First-principles data

Within r²SCAN+rVV10, Ni2SSe2 in R-3m is found to have a length of lattice vector a of 3.441 angstrom, a c of 23.36 angstrom, a volumetric mass density of 6.391 g/cc, a nearest-neighbor distance averaged over all atoms of 2.354 angstrom, a shortest S–neighbor distance in the first coordination shell of 2.447 angstrom and a longest S bond length in the first coordination shell of 2.447 angstrom.
Within r2SCAN, Hf7AlC2N2 in Pmm2 (at 4 GPa) is found to have a length of lattice vector a of 3.247 angstrom, a b-axis length of 7.537 angstrom, a c of 7.323 angstrom, a volumetric mass density of 12.31 g/cc, a nearest-neighbor distance averaged over all atoms of 2.167 angstrom and a shortest Hf–neighbor distance in the first coordination shell of 2.164 angstrom.
2H-WTe<sub>2</sub> (uniaxially strained by +0.75% along [11-20]) was studied in r²SCAN+rVV10, where its length of lattice vector a equals 3.548 angstrom, its c equals 14.22 angstrom, its volumetric mass density equals 9.361 g/cc, its nearest-neighbor distance averaged over all atoms equals 2.725 angstrom, its shortest Te–neighbor distance in the first coordination shell equals 2.725 angstrom and its longest Te bond length in the first coordination shell equals 2.730 angstrom. When unstrained WTe2 (Pmn21) is measured, the density is 9.43 g/cm³.
Within r2SCAN, Ca5Au4Mg in P4/mmm is found to have a length of lattice vector a of 3.649 angstrom, a c of 18.79 angstrom, a volumetric mass density of 6.719 g/cc and a nearest-neighbor distance averaged over all atoms of 3.145 angstrom.